First-principles data

crystal  space group  case  functional  WF [eV]
NbRh  P2/m  (101̄) face, terminated by Nb over Rh  r²SCAN  4.59
ScPdZn  Cmcm  (010) surface, ending in 2 Zn over Pd  r²SCAN  4.11